Calculated properties

(1 1 0) Hf2VC3 surface (space group I4/mmm), film thickness 9.0 Å; SCAN+rVV10 (remark: doubtful: it includes the strain energy of another functional's geometry); surface energy 1.65 J/m2
Nb2Ir2In (space group P4/mbm), (100) surface, 11.5 Å film; r2SCAN+D3(BJ)-ATM; surface energy 2.62 J/m2
(0 1 0) NbCoP surface (space group Pnma), film thickness 7.1 Å; DFT (r2SCAN); surface energy 2.66 J/m2
(1 0 0) AuAsO3 surface (space group C2/m), film thickness 9.7 Å; DFT-PBEsol; surface energy 0.60 J/m2
(0 0 1) Sc2Se3 surface (space group Fddd), film thickness 5.7 Å; N12 (remark: doubtful: it includes the strain energy of another functional's geometry); surface energy 0.41 J/m2
(1 0 0) CoNi2Al4 surface (space group C2/m), film thickness 8.7 Å; DFT (r2SCAN); surface energy 1.66 J/m2
(1 0 0) RbNa2TaSe4 surface (space group I-42m), film thickness 3.8 Å; DFT-PBEsol; surface energy 0.23 J/m2
(11-20) Mg4IrPtSi2 surface (space group P-6m2), film thickness 6.3 Å; rMS-RPBEl (remark: doubtful: it includes the strain energy of another functional's geometry); surface energy 1.24 J/m2
CoNi3Cu2 (space group P3m1), (11-20) surface, 4.9 Å film; hybrid DFT (HSE06) (remark: doubtful: it includes the strain energy of another functional's geometry); surface energy 1.64 J/m2
(0 1 0) ordered Hg0.5Zn0.5S surface (space group Pna21), film thickness 7.9 Å; DFT-PBEsol; surface energy 0.32 J/m2
(1 0 1) SrRuGa surface (space group P4/nmm), film thickness 7.5 Å; DFT (r2SCAN); surface energy 1.07 J/m2
(1 1 0) L21 ZrPd2In surface, film thickness 4.6 Å; DFT (r2SCAN); surface energy 1.39 J/m2
(11-20) Mg4PtSi2 surface (space group R-3m), film thickness 11.0 Å; DFT (r2SCAN); surface energy 0.98 J/m2
(11-20) YSeF surface (space group P63/mmc), film thickness 7.9 Å; DFT (r2SCAN); surface energy 0.74 J/m2
Ba2CaF6 (space group Immm), (010) surface, 11.9 Å film; optB88-vdW (remark: doubtful: it includes the strain energy of another functional's geometry); surface energy 1.57 J/m2
YAgCuIn (space group F-43m), (110) surface, 7.1 Å film; hybrid DFT (HSE06) (remark: doubtful: it includes the strain energy of another functional's geometry); surface energy 1.16 J/m2
(0 1 0) Ga4NP2As surface (space group Cm), film thickness 7.4 Å; DFT (LDA) (remark: doubtful: it includes the strain energy of another functional's geometry); surface energy 0.80 J/m2
(1 1 0) TaPt2 surface (space group I4/mmm), film thickness 7.2 Å; r2SCAN+SOC (remark: doubtful: it includes the strain energy of another functional's geometry); surface energy 1.92 J/m2
(11-20) GeS surface (space group R3m), film thickness 7.5 Å; DFT (LDA) (remark: doubtful: it includes the strain energy of another functional's geometry); surface energy 0.54 J/m2
Hf6AlN (space group R-3), (11-20) surface, 8.3 Å film; PET-OMAD-S (machine-learned potential); surface energy 1.98 J/m2
(1 0 0) Sr2Mn3As2O2 surface (space group I4/mmm), film thickness 5.8 Å; DFT (r2SCAN) (remark: doubtful); surface energy 1.16 J/m2
FeCo5 (space group Cmmm), (010) surface, 10.5 Å film; MEAM (force field); surface energy 2.35 J/m2
(1 0 0) TiIrCoGe surface (space group I-4m2), film thickness 9.6 Å; DFT (LDA) (remark: doubtful: it includes the strain energy of another functional's geometry); surface energy 2.54 J/m2
(1 0 0) YCo2Ge2 surface (space group P4/nmm), film thickness 6.0 Å; DFT-PBEsol; surface energy 1.69 J/m2